{"formula": "Mn2Ag2AsS6", "sg": "C2/m", "case": "C2/m order with 67% unlike pairs", "xc": "HSE06", "remark": "not the ground state", "density of states within about 0.4 eV of the Fermi energy [states/eV per atom]": 0.200, "electron spin polarization in an energy window around E_F [%]": 98.44, "largest local spin magnetic moment μ_spin [μ_B]": 3.538}
{"formula": "NaHfPO5", "sg": "C2/c", "xc": "r2SCAN", "remark": "doubtful: two programs disagree under PBEsol", "V/N [Å^3/atom]": 12.5}